{"compound": "Th3Sb", "space_group": "I-4", "method": "DFT-r2SCAN", "mass density [g/cm³]": 10.60, "E_compound − E_competing phases [meV atom⁻¹]": 73, "cohesive energy (E_coh) [eV atom⁻¹]": 5.57, "electronic DOS g(EF) [per eV per atom]": 1.14}
{"compound": "ThAgTl", "space_group": "P63mc", "method": "DFT-PBEsol", "atomic volume [Å³ per atom]": 25}
{"compound": "Ta3GaB4", "space_group": "Pmmn", "method": "DFT-r2SCAN", "atomic volume [Å³ per atom]": 11}
{"compound": "SnS (stannous sulfide)", "space_group": "Ama2", "method": "r2SCAN, averaged at 300 K", "direction-averaged hole mass [m₀]": 0.16, "experimental value": "SnS (orthorhombic, Pnma): hole mass = 0.95 m_e (density-of-states)"}
{"compound": "hexagonal BaVSe3", "space_group": "P63/mmc", "method": "DFT-r2SCAN", "mass density [g/cm³]": 5.55, "E_compound − E_competing phases [meV atom⁻¹]": 21, "cohesive energy (E_coh) [eV atom⁻¹]": 4.31, "electronic DOS g(EF) [per eV per atom]": 0.49}
{"compound": "YbCu", "space_group": "Cmcm", "method": "DFT-r2SCAN", "formation energy from the elements [eV atom⁻¹]": -0.2}
{"compound": "MgInSb", "space_group": "F-43m", "method": "DFT-r2SCAN", "formation energy from the elements [eV atom⁻¹]": -0.1}
{"compound": "CsGeBr3 (cesium tribromogermanate)", "space_group": "Cmc21", "method": "DFT-r2SCAN", "mass density [g/cm³]": 3.83, "E_compound − E_competing phases [meV atom⁻¹]": 21, "cohesive energy (E_coh) [eV atom⁻¹]": 2.93}
{"compound": "Rb2ZrO3 (rubidium metazirconate)", "space_group": "Cmcm", "method": "r2SCAN+rVV10", "electron density-of-states effective mass [m₀]": 0.47, "minimum directional electron effective mass [m₀]": 0.46, "heaviest principal electron mass [m₀]": 0.49, "splitting between the lowest and next conduction bands at the conduction band minimum [eV]": 1.04, "density of states effective mass of holes mdh [m₀]": 3.44, "smallest principal effective mass of holes [m₀]": 1.16}
{"compound": "Hf2TiSb", "space_group": "I-42m", "method": "DFT-r2SCAN", "formation energy from the elements [eV atom⁻¹]": -0.4}
{"compound": "NaVO3", "space_group": "R-3", "method": "DFT-PBEsol", "total magnetic moment per atom [μB per atom]": 0.0}
{"compound": "NaOH", "space_group": "Imm2", "method": "DFT-r2SCAN", "remark": "without LO-TO splitting", "highest Γ-point phonon frequency [cm-1]": 3735}
{"compound": "LiBeN", "space_group": "P4/nmm", "method": "r2SCAN, harmonic", "minimum optical phonon frequency at q = 0 (r2SCAN, imaginary given as negative) [cm-1]": 185, "r2SCAN wavenumber of the highest optical mode at Γ excluding the non-analytical term [cm-1]": 911, "lowest wavenumber of the cell-doubling phonons calculated with r2SCAN (negative if imaginary) [cm-1]": -76, "softest unstable phonon frequency calculated with the r2SCAN functional (negative, or 0 if there is none) [cm-1]": -76, "max. phonon freq. (r2SCAN) [cm-1]": 988}
{"compound": "LiRaP", "space_group": "P63/mmc", "method": "DFT-r2SCAN", "atomic volume [Å³ per atom]": 28}
{"compound": "Na2ZnSiSe4", "space_group": "I-42m", "method": "DFT-r2SCAN", "total magnetic moment per atom [μB per atom]": 0.0}
{"compound": "Mg2Ir3Si", "space_group": "P63/mmc", "method": "DFT-PBEsol", "atomic volume [Å³ per atom]": 15}